When a Si dangling bond (backed by three Si, a centre of the Pb family) near the interface of SiO<sub>2</sub>/Si(001) (model 3) (0.9 Å into the Si from interface 1, total charge 0, reaction: Si-H + H2O → Si-OH + H2) is calculated with r2SCAN + harmonic transition-state theory (remark: one path at one site in one model; only H's modes are counted; no tunnelling; not checked against measurements), the reverse H/D kinetic isotope effect at 125 °C is 2.2 and the reverse H/D kinetic isotope effect at 400 °C is 2.1.